{"formula": "PdAg", "sg": "P21/m", "xc": "DFT-PBEsol", "cell volume per atom [A^3/atom]": 15.6}
{"formula": "Pu2Rh2In", "sg": "P4/mbm", "xc": "DFT (LDA)", "magnetic moment per atom [μB/atom]": 1.90}
{"formula": "CsUAgS3", "sg": "Cmcm", "xc": "AM05", "magnetic moment per atom [μB/atom]": 0.33}
{"formula": "RuIrNi4Al2C", "sg": "P4/mmm", "case": "+2.4% uniaxial strain along [110]", "xc": "DFT-PBEsol", "DOS within ~0.4 eV of E_F [states/eV per atom]": 0.622, "strain energy [meV/atom]": 3.629, "tension-positive uniaxial stress [GPa]": 4.144}
{"formula": "NaLuCo4O8", "sg": "F-43m", "xc": "rSCAN", "remark": "doubtful", "hole effective mass (harmonic mean over directions) [m0]": 6.080}
{"formula": "CuGaO2", "sg": "C2", "case": "I-4 order", "xc": "DFT (r2SCAN)", "remark": "doubtful: it includes the strain energy of another functional's geometry", "energy relative to the I-42d ordering [meV/atom]": -7.933}
{"formula": "IrPd4Zn5", "sg": "P4/mmm", "xc": "DFT-PBEsol", "computed bandgap [eV]": 0.00}
{"formula": "C8H9NTe", "sg": "P-1", "xc": "HISS", "computed smallest valence-to-conduction band gap at the same k-point [eV]": 2.817}
{"formula": "MnPt15", "sg": "Pm-3m", "xc": "DFT-PBEsol", "magnetic moment per atom [μB/atom]": 0.22}
{"formula": "K2CrCl2Br2", "sg": "I4/mmm", "xc": "DFT-PBEsol", "cell volume per atom [A^3/atom]": 27.5}
{"formula": "ZrTa2Fe3", "sg": "P4/mmm", "case": "no spin", "xc": "DFT-PBEsol", "lattice parameter a [Å]": 3.001, "c-axis lattice parameter [Å]": 9.595, "mass per unit volume [g cm⁻³]": 11.93, "mean nearest-neighbour (NN) spacing [Å]": 2.599}
{"formula": "Zr3TiBi4", "sg": "P3m1", "xc": "DFT (r2SCAN)", "E_form [eV/atom]": -0.33}